First-principles data

## SnGe3O8 [C2/m], -2% uniaxial strain along [100]
GLLB-SC results
direction-averaged hole mass m_h (harmonic mean): 1.594 m_e

## carbon disulfide (CS₂) [P4₂/mnm], at 4 GPa
r²SCAN+D3(BJ) results
remark: doubtful
direction-averaged hole mass m_h (harmonic mean): 0.654 m_e

## potassium lithium silver arsenide (KLiAgAs) [R3m]
MACE-MPA-0 (machine-learned potential) results
lowest ω_opt(Γ) (< 0 if imaginary): 55.24 cm^-1

## palladium bismuth arsenide (Pd₆BiAs) [R3̄m], -0.75% uniaxial strain along [0001]
MACE-MPA-0 (machine-learned potential) results
E(ε) − E(0): 0.456 meV per atom
σ (uniaxial, tension positive): -1.177 GPa